First-principles data

Crystal & Space group & Case & Method & Remark & Result \\
\hline
gamma-gallium monoselenide & R3m & - & r²SCAN with independent particles and HSE06's gap, where absorption reaches 1 per μm & by direct transitions alone, 0.34 eV above the indirect gap & photon energy at which absorption reaches 1 per μm 2.07 eV \\
ScWO$_{4}$ & Cmmm & - & r²SCAN+U & - & largest atomic moment 0.45 μB; magnetisation 0.00 T; lead of parallel spins over the best other order -2 meV per magnetic atom \\
RaSnF6 & R-3, No. 148 & - & r²SCAN & - & density 6.16 g/cm³; energy above competing phases -126 meV/atom; cohesive energy 4.60 eV/atom \\
KNa$_{5}$(PO$_{4}$)$_{2}$ & P2$_{1}$ & - & r²SCAN & - & static dielectric constant 4.8 \\
BiCuSe$_{2}$ & Pnma & temperature: 600, bands: hse06, carriers: electrons, doping: 19 & AMSET without the carriers' screening of phonons (r²SCAN's bands fitted to HSE06's, with spin-orbit coupling) & - & mobility of electrons at 600 K by AMSET 17 cm²/(V s); mobility of electrons at 600 K by AMSET along the second-best axis 17 cm²/(V s); share of polar phonons in the pure crystal's scattering of electrons at 600 K 88 %; rate at which polar phonons scatter electrons in the pure crystal at 600 K 131.2 per ps; mobility with 10¹⁹ electrons per cm³ at 600 K by AMSET 15 cm²/(V s); conductivity with 10¹⁹ electrons per cm³ at 600 K by AMSET 24 S/cm \\
Mg$_{3}$VS$_{4}$ & Pm-3m & temperature: 300, grain: 20 & Boltzmann equation in r²SCAN+rVV10 & - & mean width of the phonons, as a share of their frequency, at 300 K by the Boltzmann equation in r2SCAN 0.98 %; share of the lattice thermal conductivity that is tunnelling between modes at 300 K by the Boltzmann equation in r2SCAN 1.84 % \\
Na$_{2}$Cu$_{2}$SeS & P-6m2 & - & r²SCAN+rVV10 & - & formation energy -0.74 eV/atom \\
Y2In2Te3Se & R3m & (01-18) surface & r²SCAN & - & surface energy 0.33 J/m2 \\